Calculated properties

According to rev-vdW-DF2, the reaction Sc(CH3)Cp2* → ScCp2* + CH3* on Al/Sc-terminated Al3Sc(111) (remark: the barrier may be far too high, as the path may not begin at the reactant's lowest pose; the saddle is mainly another motion than the bond's breaking) has a TS Sc···C distance (bond cleavage) of 2.58 Å, a TS imaginary mode frequency with a frozen slab (absolute value) of 39 cm-1, a net QTAIM charge on the adsorbate in the transition state of -0.24 e and an E$_{ZPE}$(TS) − E$_{ZPE}$(IS) of -0.03 eV.